DFT results

AsGaSeSi (P-6m2, No. 187) by HSE06+D3 -> computed bandgap 1.02 eV
F6GaLu (R-3, No. 148) by HSE06 -> computed bandgap 8.97 eV